Computed values

r2SCAN+rVV10 run on CuGa2Te4 [I-42m] finished: G-modulus = 17 GPa, Young's modulus = 45 GPa
the study of a defect (r2SCAN, against HSE06's band edges) run on Bi4V2O11 [P21/c], Pd_Bi finished: defect formation energy for a midgap Fermi level, minimized over the allowed atomic chemical potentials = 1.66 eV
r2SCAN run on CoTi2S4 [C2/m] finished: theoretical density = 4.12 g/cm³, ΔE vs. competing phases = -4 meV atom⁻¹, cohesive energy E_c = 5.04 eV/atom, electronic density of states at the Fermi level N(E_F) = 0.38 per eV per atom
r2SCAN+rVV10 run on Tl3SiTe3 [P-1], (111) surface finished: γ_surf = 0.3 J m⁻²
the study of doping limits (r2SCAN+rVV10, against HSE06's band edges) run on Zn2SnGeN4 [Pmn21] finished: n-type Fermi-level pinning position below the conduction band edge = -0.32 eV, p-type doping limit above the VBM = 0.76 eV
r2SCAN run on Sr15Ge16IrO48 [I-42m] finished: formation energy = -2.3 eV/atom
r2SCAN run on Ta4InC2 [Cmcm] finished: formation energy = -0.3 eV/atom
r2SCAN+rVV10 run on MgZnO2 [Pmc21] finished: magnetic moment = 0.0 Bohr magnetons per atom
r2SCAN+rVV10 run on L11 silver antimony ditelluride(10-14) finished: γ_surf = 0.4 J m⁻²
r2SCAN run on Pr2MgSi2(310) [P4/mbm] finished: workfunction = 3.4 eV
HSE06 with spin-orbit coupling run on Ca5Al5Bi [P-6m2] finished: computed VBM–CBM gap = 0.0 eV
r2SCAN run on VFe14Ga [Cmmm] finished: formation energy = -0.1 eV/atom
HSE06 run on Li6CdCl8 [Fm-3m] finished: computed VBM–CBM gap = 5.7 eV
r2SCAN run on Sr7CaMn4Fe4O24 [R3m] finished: formation energy = -2.4 eV/atom
HSE06 run on Ba3As2P [P-62m] finished: formation energy = -1.2 eV/atom
r2SCAN, from the Fermi surface run on HfTa5C6 [C2/m] finished: mean free-carrier plasma frequency ω_pl = 6.74 eV
HSEsol run on Ti3GeO8 [C222] finished: computed VBM–CBM gap = 4.0 eV
r2SCAN+U run on TiVO3 [R-3] finished: maximum local magnetic moment = 2.06 μ_B, μ_0M_s = 0.00 T, ferromagnetic stabilization energy relative to the lowest competing magnetic order = -211 meV per magnetic atom
HSE06 run on NbXe8I7F56 [I4] finished: computed VBM–CBM gap = 4.7 eV
r2SCAN+rVV10 run on SrWO4 (strontium tungsten oxide) [P4/nbm] finished: magnetic moment = 0.0 Bohr magnetons per atom
r2SCAN run on Zr4NbN4 [I4/m] finished: G-modulus = 139 GPa, Young's modulus = 349 GPa
r2SCAN run on Sc24CrSe24S23 [P1] finished: theoretical density = 4.12 g/cm³, ΔE vs. competing phases = 131 meV atom⁻¹, cohesive energy E_c = 4.84 eV/atom, electronic density of states at the Fermi level N(E_F) = 0.06 per eV per atom
r2SCAN+rVV10 run on Sr4Bi2O [I4/mmm] finished: average volume per atom = 31 A^3/atom
r2SCAN+rVV10 run on TaRuSi [Ima2] finished: average volume per atom = 14 A^3/atom